{"formula": "SiH₃OH at a Ge dimer site on −1%-strained Si(100)", "xc": "CCSD(T) embedded in MP2", "binding energy for molecular adsorption [eV]": 0.611, "hydrogen transfer barrier ΔE‡ [eV]": 0.486, "binding energy for dissociative chemisorption [eV]": 2.18, "energy released on dissociation [eV]": 1.57}